CsK2Sc(PO4)2 (P-3m1) by r²SCAN -> theoretical density 3.59 g/cm³, energy relative to competing phases -12 meV/atom, atomisation energy per atom 5.34 eV per atom
GeSi2Se6 (Ibam, no. 72) by r2SCAN+rVV10 -> magnetic moment 0.00 μ_B/atom
Ruddlesden–Popper Sr3Ti2O7 (I4/mmm, no. 139), carriers: electrons by HSE06 (remark: or more) -> HSE06 electron effective mass along the heaviest direction 50 mₑ
Ba3MgSb2O9 (P63/mmc) by HSE06 -> magnetic moment 0.00 μ_B/atom
Ca2TaN3 (C2/c, no. 15), (10-1) facet by r²SCAN -> surface energy γ 1.21 J/m^2
CaMg6Zn2 (P-31m, no. 162) by r²SCAN -> volume per atom 21.8 Å^3/atom
Ti5Ir3 (P4/mmm) by r²SCAN -> shear modulus 76 GPa, Young's modulus E 202 GPa
sodium triniobate (P2_1/c, no. 14) by r²SCAN -> formation energy from the elements -2.85 eV per atom
CaRh4Ge6 (I-42m) by r²SCAN -> shear modulus 64 GPa, Young's modulus E 167 GPa
scandium orthotantalate (C2/m, no. 12), neutral Ta-site vacancy (V_{Ta}) by r²SCAN -> net magnetic moment of the vacancy supercell relative to the pristine supercell 1 μ_B
cubic antiperovskite lithium oxide chloride by r2SCAN+rVV10 -> formation energy from the elements -2.03 eV per atom
famatinite-type InGa3P4 (I-42m) by r²SCAN -> bulk modulus 82 GPa